Computed values

Mg3Ag2Au in P-3m1 was studied in DFT-r2SCAN, where its bulk modulus equals 78 GPa.